| crystal | space group | method | remark | Pugh's ratio B/G | longitudinal sound velocity vL [km/s] | shear wave velocity [km/s] | Debye-averaged speed of sound [km/s] | characteristic Debye temperature Θ [K] | minimum lattice thermal conductivity [W m-1 K-1] |
|---|---|---|---|---|---|---|---|---|---|
| CS3Sc8Te4 | R-3m, No. 166 | r2SCAN | metallic, and in good metals electrons carry most of the heat | 1.47 | 5.80 | 3.46 | 3.83 | 416 | 0.94 |